## t-Hf0.5Zr0.5O2:Sr (P42/nmc) with 3.12% Sr on the cation sublattice and 1.56% charge-compensating V_O on the O sublattice, coherent with the (001) plane of the polar phase at -3% biaxial strain, in its own most stable orientation, one SQS supercell (Zr16Hf15SrO63)
r²SCAN+rVV10 results
mean Born dynamical charge of Sr: 2.65 e
mean Born dynamical charge of Hf: 5.27 e
mean Born dynamical charge of Zr: 5.40 e
mean Born dynamical charge of O: -2.67 e

## tetragonal ZrO2:Sr,Mo (P42/nmc, 6.25% Sr and 6.25% Mo relative to all cations), relaxed lattice parameters and positions (zero stress), one Zr28Sr2Mo2O64 SQS, no configurational averaging
r²SCAN+rVV10 results
mean Born dynamical charge of Sr: 2.60 e
mean Born dynamical charge of Zr: 5.46 e
mean Born dynamical charge of Mo: 5.86 e
mean Born dynamical charge of O: -2.65 e

## polar Pca2₁ phase of HfO2 with 6.25 cat.% Sr and compensating vacancies on 3.12% of O sites, the Sr filling adjacent cation planes perpendicular to b in turn, Hf30Sr2O62 supercell, zero stress
r²SCAN+rVV10 results
mean Born dynamical charge of Sr: 2.62 e
mean Born dynamical charge of Hf: 5.13 e
mean Born dynamical charge of O: -2.57 e

## polar Pca2₁ ZrO2 containing Sr on 6.25% of cation sites together with compensating O-site vacancies on 3.12% of O sites, (001)-oriented film at 0% biaxial strain, single Zr30Sr2O62 special quasirandom structure
r²SCAN+rVV10 results
mean Born dynamical charge of Sr: 2.64 e
mean Born dynamical charge of Zr: 5.32 e
mean Born dynamical charge of O: -2.66 e